compound & system & method & remark & result \\
\hline
amorphous Al2O3 & one triplet O2 molecule, at one cell's bottleneck, centred 1.27 Å from the nearest atom of the undisturbed glass, closest contact O to O 2.14 Å & r2SCAN on r2SCAN+rVV10 geometries & not checked against measurements; a learned potential made the glass; bonds of the glass change; the search can miss sites where the gas takes an electron or reacts; for the intact gas, which may also react with the glass; the gas only turns or shifts at the saddle; the gas is partly an ion, which semilocal DFT favours; the barrier is only a lower bound for its path; a lower path may be missing & permeation activation energy E$_P$ (maximum along the most favorable pathway through the glass, measured from the free gas) 5.10 eV; percolation barrier for diffusion through the glass, measured from the deepest site 4.35 eV \\
amorphous SiO_x (x = 1.5) in a supercell of composition Si$_{44}$O$_{66}$ & one Ar atom, at one cell's bottleneck, in a ring of 7 Si and 5 O atoms, centred 2.28 Å from the nearest atom of the undisturbed glass, closest contact Ar to O 2.66 Å & PBE0-D3(BJ) on r2SCAN+rVV10 geometries & not checked against measurements; the glass is a bond-switching model; the top is approximate, as no saddle converged & permeation activation energy E$_P$ (maximum along the most favorable pathway through the glass, measured from the free gas) 1.40 eV; percolation barrier for diffusion through the glass, measured from the deepest site 1.58 eV \\
GeSe$_2$ in the amorphous state & one H2O molecule, at the migration bottleneck of one glass model, centred 1.84 Å from the nearest atom before gas insertion, tightest contact 2.30 Å from guest H to host Se & rev-vdW-DF2 on r2SCAN+rVV10 geometries & not checked against measurements; a learned potential made the glass; a lower path may be missing & permeation activation energy E$_P$ (maximum along the most favorable pathway through the glass, measured from the free gas) 0.03 eV; percolation barrier for diffusion through the glass, measured from the deepest site 0.53 eV \\
TiSi$_2$O$_6$ in the amorphous state & one N2 molecule, at one cell's bottleneck, in a ring of 2 Ti, 4 Si and 6 O atoms, centred 2.24 Å from the nearest atom of the undisturbed glass, closest contact N to O 2.55 Å & r2SCAN+rVV10 & not checked against measurements; a learned potential made the glass; bonds of the glass change & permeation activation energy E$_P$ (maximum along the most favorable pathway through the glass, measured from the free gas) 0.93 eV; percolation barrier for diffusion through the glass, measured from the deepest site 1.23 eV; zero-point contribution to the permeation barrier 0.05 eV \\
MgAl$_2$O$_4$ in the amorphous state & one N2 molecule, at one cell's bottleneck, in a ring of 3 Al, 2 Mg and 5 O atoms, centred 1.63 Å from the nearest atom of the undisturbed glass, closest contact N to O 2.28 Å & r2SCAN on r2SCAN+rVV10 geometries & not checked against measurements; a learned potential made the glass; bonds of the glass change; a lower path may be missing & permeation activation energy E$_P$ (maximum along the most favorable pathway through the glass, measured from the free gas) 5.09 eV \\
As$_2$Se$_3$ in the amorphous state & one CH4 molecule, at the migration bottleneck of one glass model, centred 2.2 Å from the nearest atom before gas insertion, tightest contact 2.57 Å from guest H to host As & PBE0-D3(BJ) on r2SCAN+rVV10 geometries & not checked against measurements; a learned potential made the glass; one of the path's saddles is unconfirmed, so the barrier may be too low; a lower path may be missing & permeation activation energy E$_P$ (maximum along the most favorable pathway through the glass, measured from the free gas) 1.00 eV; percolation barrier for diffusion through the glass, measured from the deepest site 1.22 eV \\
Al$_2$SiO$_5$ in the amorphous state & one Ne atom & r2SCAN+rVV10 & not checked against measurements; a learned potential made the glass & median permeation barrier over 5 cells (highest point on the lowest-barrier path through the glass, relative to the free gas) 1.61 eV; ZPE-corrected permeation barrier (highest point on the lowest-barrier path through the glass, relative to the free gas, median of 5 cells) 1.65 eV \\
Zr$_2$Al$_2$O$_7$ in the amorphous state & one H2 molecule & PBE0-D3(BJ) on r2SCAN+rVV10 geometries & not checked against measurements; a learned potential made the glass; for the intact gas, which may also react with the glass; in some cells one of the path's saddles is unconfirmed, so the barrier may be too low, or a lower path may be missing, or the gas reacts beyond the saddle, or the gas only turns or shifts at the saddle & median permeation barrier over 5 cells (highest point on the lowest-barrier path through the glass, relative to the free gas) 2.03 eV; median of E$_{TS}$ − E$_{min}$ for diffusion over 5 cells (TS: highest point of the easiest path through the glass, min: lowest-energy site) 1.90 eV \\